DFT results

Q: What does r2SCAN on HSE06 geometries give for interstitial Ir in alpha-quartz SiO2 (space group P3221) (charge +1, spin 1, about C2 symmetry, nucleus: Si with 4 O at 1.60 to 1.63 Å, 3.4 Å from the atom with the most spin, mean of 2 alike)?
A: The Voronoi atomic spin population ρ is 0.001 electrons.

Task: estimate the DD-PBE0 on HSE06 geometries result for the vacancy–N complex (V(Si)–N(Si)) in diamond cubic silicon (space group No. 227) (charge 0, spin 1/2, about Cs symmetry, nucleus: Si with 4 Si at 2.35 to 2.36 Å, 5.88 Å from the atom with the most spin).
Answer: Voronoi atomic spin population ρ 0.015 electrons

Q: What does DD-PBE0 on HSE06 geometries give for W on Si's site in 4H-SiC (space group P63mc) (4H polytype, charge -1, spin 3/2, on the hexagonal site of Si, about C3v symmetry, nucleus: Si with 4 C at 1.85 to 1.90 Å, 3.13 Å from the atom with the most spin, mean of 3 alike)?
A: The Voronoi atomic spin population ρ is 0.037 electrons.

Q: What does HSE give for the vacancy–vacancy complex (V(O)–V(O)) in monoclinic hafnia (space group No. 14) (charge +1, spin 1/2, on the O site with 4 Hf at a mean 2.20 Å and the O site with 3 Hf at a mean 2.08 Å, about C1 symmetry, nucleus: Hf with 7 O at 2.04 to 2.25 Å, 3.39 Å from the atom with the most spin)?
A: The Voronoi atomic spin population ρ is 0.005 electrons and the d-orbital spin population in the atom's PAW sphere is 0.004 electrons.

Q: What does DD-PBE0 on HSE06 geometries give for an O dopant on a N site (O(N)) in β-silicon nitride (charge -2, spin 1/2, on the N site with 3 Si at a mean 1.74 Å, about C1 symmetry, nucleus: Si with 4 N at 1.73 to 1.74 Å, 3.1 Å from the atom with the most spin) (remark: this charge is never the stable one)?
A: The Voronoi atomic spin population ρ is 0.016 electrons.

Task: estimate the PBEsol on HSE06 geometries result for the vacancy–N complex (V(As)–N(As)) in ZB gallium(III) arsenide (charge 0, spin 1/2, about C1 symmetry, nucleus: Ga with 4 As at 2.45 to 2.46 Å, 4.08 Å from the atom with the most spin) (remark: this charge is never the stable one).
Answer: Voronoi atomic spin population ρ 0.021 electrons